| Formula | System | Method | Remark | Result |
|---|---|---|---|---|
| H-covered Si(110) | reaction BH3(g) + H* → BH2* + H2(g) (exchange with a surface group; the two bonds swap partners) at a surface Si atom, 1.25 nm² cell | RPBE//r²SCAN+rVV10 | not checked against measurements | pre-reaction adsorption energy, negative when bound -0.43 eV; overall reaction energy, from separated reactants to separated products 0.21 eV; reaction energy ΔE, separated reactants → adsorbed products (before desorption) 0.23 eV; energy required to desorb the gaseous product -0.02 eV |
| 4H-polytype SiC, (0001) surface with bilayer steps, remaining dangling bonds terminated by H | reaction CH3Cl(g) → CH3* + Cl* (dissociative adsorption; CH3 goes to the C atom and Cl to the Si atom) at an atom of a step's edge and a top atom bonded to it (bare C and bare Si), lateral cell area of 2.62 nm² | r²SCAN+rVV10 | not checked against measurements | pre-reaction adsorption energy, negative when bound -0.84 eV; reaction energy with the separated reactants as the zero of energy, to the product -3.74 eV |
| Si$_{0.5}$Ge$_{0.5}$(100)-(2×1) with its dimer atoms each bearing one F | etch step F2(g) → 2 F (together on a further Si), with the surface's Ge-Si and Si-F parted (the first reaction of F2 near the Ge-Si back bond of (*Si)GeF3; once the site has reacted with 2 F2), starting geometry around one Si atom: Si-Si bonds of 2.35, 2.37 and 2.37 Å, Si-Ge bond of 2.38 Å, in a cell of 1.22 nm² | RPBE//r²SCAN+rVV10 | not checked against measurements; one random arrangement of the alloy | binding energy of the reactant on the surface before reaction (negative if bound) 0.16 eV; reaction energy with the separated reactants as the zero of energy -5.84 eV |
| clean c(4×4)α-reconstructed GaAs(001) surface | reaction AsH3(g) → AsH2* + H* (dissociative adsorption; AsH2 goes to the Ga atom and H to the As atom) at the two atoms of one dimer (bare Ga and bare As), middle dimer in its block, cell area 1.28 nm² | rev-vdW-DF2//r²SCAN+rVV10 | not checked against measurements | pre-reaction adsorption energy, negative when bound -0.48 eV; reaction energy with the separated reactants as the zero of energy, to the product -0.49 eV |
| a-Si$_{3}$N$_{4}$ surface at coverages of 4.3 nm⁻² for NH$_{2}$ and 4.3 nm⁻² for NH | etch step (*N)3Si(NH2) + HF(g) → (*N)2SiF(NH2) + *NH (HF breaking the Si-N back bond), surface Si with pre-reaction bonds to N of 1.72, 1.75, 1.77 and 1.77 Å, of which the 1.77 Å one breaks, lateral cell area 1.16 nm² | HSE06-D3(BJ)//r²SCAN+rVV10 | not checked against measurements; one patch of a glass that a learned potential made; one site of one small amorphous model; the surface is metastable, as it has a lower form | initial-state adsorption energy E$_{ad}$ (negative for binding) -0.94 eV |
| adsorbate-free Ge(001)-(2×1) strained biaxially by +1.5% in the surface plane | reaction BH3(g) → BH2* + H* (dissociative adsorption) at the two atoms of one dimer (bare Ge and bare Ge), lateral cell area of 2.64 nm² | HSE06-D3(BJ)//r²SCAN+rVV10 | not checked against measurements | pre-reaction adsorption energy, negative when bound -1.47 eV |
| hydroxylated α-Al$_{2}$O$_{3}$(0001) with 15.3 bridging OH/nm² | reaction (O)2AlMe* + H2O → (O)2Al(OH)* + CH4 (co-reactant's ligand exchange; following O-H* + AlMe3 → O-AlMe2* + CH4 and then O-H* + O-AlMe2* → (O)2AlMe* + CH4; the grafted Al is bonded to one Al, two O and one OH of the surface), lateral cell area of 1.37 nm² | ωB97M-V//r²SCAN+rVV10 | not checked against measurements | pre-reaction adsorption energy, negative when bound -0.63 eV; overall reaction energy, from separated reactants to separated products -0.85 eV; reaction energy ΔE, separated reactants → separated products, at the most favorable site found -1.36 eV; reaction energy ΔE, separated reactants → adsorbed products (before desorption) -1.03 eV; energy required to desorb the gaseous product 0.18 eV |
| α-cristobalite SiO2(101) with 4.9 single silanols per nm² | reaction O-TaCl4* + NH3 → O-TaCl3(NH2)* + HCl (co-reactant's ligand exchange; following O-H* + TaCl5 → O-TaCl4* + HCl; the grafted Ta is bonded to one O and one OH of the surface), 1.63 nm² cell | HSE06-D3(BJ)//r²SCAN+rVV10 | not checked against measurements | pre-reaction adsorption energy, negative when bound -1.54 eV; overall reaction energy, from separated reactants to separated products 0.40 eV; reaction energy ΔE, separated reactants → separated products, at the most favorable site found 0.37 eV; reaction energy ΔE, separated reactants → adsorbed products (before desorption) 0.02 eV; energy required to desorb the gaseous product 0.38 eV |
| AlN(10$\bar{1}$0) with coadsorbed OH (one on each surface Al) and H (one on each surface N) | etch step *Al + *OH + HF(g) → *Al-F + H2O(g) (HF turning OH into H2O), 0.93 nm² slab model | rev-vdW-DF2//r²SCAN+rVV10 | not checked against measurements; the surface is metastable, as it has a lower form | initial-state adsorption energy E$_{ad}$ (negative for binding) -0.74 eV; energy of the separated products relative to the separated reactants -0.40 eV; reaction energy ΔE at the most favourable site found (isolated reactants to isolated products) -0.40 eV; energy of the adsorbed products relative to the separated reactants -0.79 eV; E$_{des}$ of the gaseous product 0.39 eV |
| hydroxylated m-HfO$_{2}$($\bar{1}$11) (2.3 terminal OH nm⁻², 2.3 bridging OH nm⁻²) | reaction (O)2HfCl2* + H2O → (O)2HfCl(OH)* + HCl (co-reactant's ligand exchange; following O-H* + HfCl4 → O-HfCl3* + HCl and then O-H* + O-HfCl3* → (O)2HfCl2* + HCl; the grafted Hf is bonded to two O of the surface), lateral cell area of 1.31 nm² | HSE06-D3(BJ)//r²SCAN+rVV10 | not checked against measurements; the reference surface relaxed to a lower form | pre-reaction adsorption energy, negative when bound -1.51 eV; overall reaction energy, from separated reactants to separated products 0.52 eV; reaction energy ΔE, separated reactants → separated products, at the most favorable site found 0.43 eV; reaction energy ΔE, separated reactants → adsorbed products (before desorption) 0.39 eV; energy required to desorb the gaseous product 0.12 eV |
| fluorine-passivated wurtzite ZnO(10$\bar{1}$0) with 11.9 fluorine atoms per nm² | ligand transfer F* + Al(CH3)3 → CH3* + AlF(CH3)2, which hands CH3 to a top Zn atom (originally bonded to 4 F and 1 O), A = 1.34 nm² per surface cell | rev-vdW-DF2//r²SCAN+rVV10 | not checked against measurements; the surface is metastable, as it has a lower form | binding energy of the reactant on the surface before reaction (negative if bound) -0.98 eV; net reaction energy including product desorption, relative to the separated reactants -0.60 eV; reaction energy before product desorption, relative to the separated reactants -1.85 eV; E$_{des}$(product) 1.26 eV; net reaction energy including product desorption, relative to the separated reactants, for the lowest-energy surface form found -0.83 eV |
| F-terminated bixbyite In$_{2}$O$_{3}$(111) (3.4 F nm⁻²) | ligand transfer F* + SiHCl(CH3)2 → Cl* + SiHF(CH3)2, which hands Cl to a top In atom (originally bonded to 3 O and 3 F), A = 1.78 nm² per surface cell | ωB97M-V//r²SCAN+rVV10 | not checked against measurements | binding energy of the reactant on the surface before reaction (negative if bound) -0.53 eV; net reaction energy including product desorption, relative to the separated reactants -0.81 eV; reaction energy before product desorption, relative to the separated reactants -1.47 eV; E$_{des}$(product) 0.66 eV |
| Cu(100) at zero adsorbate coverage | etch step CHF3(g) → CHF2 (on 1 Cu) + F (on 3 Cu) (CHF3 breaking its C-F bond), A = 1.01 nm² per surface cell | RPBE//r²SCAN+rVV10 | not checked against measurements | binding energy of the reactant on the surface before reaction (negative if bound) 0.20 eV; reaction energy with the separated reactants as the zero of energy 0.91 eV |
| monolayer MoS2 | etch step Cl2(g) → Cl (held as an anion, near the surface but with no covalent bond to it) + Cl (on 1 S) (Cl2 breaking its Cl-Cl bond), A = 1.40 nm² per surface cell | r²SCAN+rVV10 | not checked against measurements | binding energy of the reactant on the surface before reaction (negative if bound) -0.26 eV; reaction energy with the separated reactants as the zero of energy 0.88 eV |